non-crystalline In-Zn oxide of metal composition In:Zn = 2:1, O atom (bonded to 3 In and 1 Zn at 2.00 to 2.30 Å), quenched sample no. 8, free of defects by LAK on r2SCAN geometries (remark: such values missed their lab check; a learned potential made the glass) → ¹⁷O quadrupole coupling constant (C_Q) 1.80 MHz
amorphous oxide with a metal composition of In:Ga:Zn = 2:3:1, O atom (bonded to 2 In, 1 Ga and 1 Zn at 1.89 to 2.32 Å), quenched sample no. 7, free of defects by r2SCAN with semicore states (remark: such values missed their lab check; a learned potential made the glass) → ¹⁷O quadrupole coupling constant (C_Q) 3.42 MHz
amorphous In-Ga-Zn oxide (In:Ga:Zn = 1:3:6), O atom (neighbours Zn at 1.92 Å (which has 4 O), Zn at 1.92 Å (4 O), Zn at 1.96 Å (4 O), In at 2.15 Å (6 O); 2.64 Å from the defect) at an O vacancy (charge +2; the missing O was bonded to 1 Ga and 2 Zn; nearest metals Zn at 2.3 Å, Zn at 2.4 Å, Ga at 2.5 Å, Zn at 2.9 Å and Ga at 3.0 Å) by HSE06 on r2SCAN geometries (remark: such values missed their lab check; a learned potential made the glass) → ¹⁷O quadrupole coupling constant (C_Q) 1.91 MHz, electric field gradient asymmetry parameter 0.38
non-crystalline In-Ga oxide of metal composition In:Ga = 2:1, O atom (bonded to 3 In at 2.07 to 2.14 Å), quenched sample no. 5, free of defects by LAK on r2SCAN geometries (remark: such values missed their lab check; a learned potential made the glass) → ¹⁷O quadrupole coupling constant (C_Q) 5.06 MHz
amorphous oxide with a metal composition of In:Ga:Zn = 3:1:2, O atom (bonded to 3 In and 1 Ga; 3.32 Å from the defect) at interstitial H (charge +1; as a hydroxyl; nearest metals Zn at 2.5 Å, In at 2.5 Å, In at 2.8 Å, In at 2.9 Å and Ga at 2.9 Å) by LAK on r2SCAN geometries (remark: such values missed their lab check; a learned potential made the glass) → ¹⁷O quadrupole coupling constant (C_Q) 3.12 MHz
InGaZnO4 (amorphous, quench rate = 3 K/ps), O atom (bonded to 1 In and 3 Zn at 1.97 to 2.08 Å), quenched sample no. 6, free of defects by r2SCAN with semicore states (remark: such values missed their lab check; a learned potential made the glass) → ¹⁷O quadrupole coupling constant (C_Q) -2.57 MHz
non-crystalline Ga-Zn oxide of metal composition Ga:Zn = 5:1, O atom (bonded to 3 Ga; 3.58 Å from the defect) at an O vacancy holding one H (charge +1; as H on metal; the missing O was bonded to 3 Ga; nearest metals Ga at 1.6 Å, Ga at 1.9 Å, Ga at 3.0 Å, Ga at 3.2 Å and Ga at 3.6 Å) by DFT (r2SCAN) (remark: such values missed their lab check; a learned potential made the glass; includes a lasting rearrangement of the glass; the sign means little, as η is near 1) → ¹⁷O quadrupole coupling constant (C_Q) 5.02 MHz, electric field gradient asymmetry parameter 0.90
non-crystalline In-Zn oxide of metal composition In:Zn = 1:3, O atom (bonded to 1 In and 3 Zn; 2.77 Å from the defect) at an O vacancy with one H 3.9 Å away (charge -1; as H on metal; the missing O was bonded to 1 In and 3 Zn; the metals nearest to the vacant site are Zn at 1.5 Å, Zn at 1.7 Å, Zn at 1.8 Å, Zn at 2.6 Å and Zn at 2.9 Å) by DFT (r2SCAN) (remark: such values missed their lab check; a learned potential made the glass; metals trap two of the electrons, and in HSE06 such forms are almost never as stable as charge +1) → ¹⁷O quadrupole coupling constant (C_Q) 3.01 MHz, electric field gradient asymmetry parameter 0.20
non-crystalline Ga-Zn oxide of metal composition Ga:Zn = 1:1, O atom (bonded to 3 Ga and 1 Zn; 3.78 Å from the defect) at interstitial H (charge -1; as a hydroxyl; nearest metals Zn at 2.2 Å, Zn at 2.3 Å, Ga at 2.4 Å, Ga at 2.5 Å and Zn at 2.6 Å) by DFT (r2SCAN) (remark: such values missed their lab check; a learned potential made the glass; metals trap two of the electrons; includes a lasting rearrangement of the glass; the sign means little, as η is near 1) → ¹⁷O quadrupole coupling constant (C_Q) -2.68 MHz, electric field gradient asymmetry parameter 0.97
amorphous oxide with a metal composition of In:Ga:Zn = 1:1:4, O atom (bonded to 2 In and 1 Ga at 1.88 to 2.24 Å), quenched sample no. 5, free of defects by r2SCAN with semicore states (remark: such values missed their lab check; a learned potential made the glass; the sign means little, as η is near 1) → ¹⁷O quadrupole coupling constant (C_Q) -3.87 MHz
amorphous Ga-Zn oxide (Ga:Zn = 1:5), O atom (bonded to 1 Ga and 3 Zn at 1.88 to 2.08 Å) (the lower in coupling of 2 such), defect-free, quenched sample 5 by r2SCAN with semicore states (remark: such values missed their lab check; a learned potential made the glass) → ¹⁷O quadrupole coupling constant (C_Q) -2.42 MHz
non-crystalline In-Ga oxide of metal composition In:Ga = 3:1, O atom (bonded to 2 In and 2 Ga; 2.44 Å from the defect) at an O vacancy holding one H (charge +1; as H on metal; the missing O was bonded to 3 In and 1 Ga; nearest metals Ga at 2.0 Å, In at 2.1 Å, In at 2.2 Å, In at 2.4 Å and In at 3.6 Å) by HSE06 on r2SCAN geometries (remark: such values missed their lab check; a learned potential made the glass; the sign means little, as η is near 1) → ¹⁷O quadrupole coupling constant (C_Q) 3.43 MHz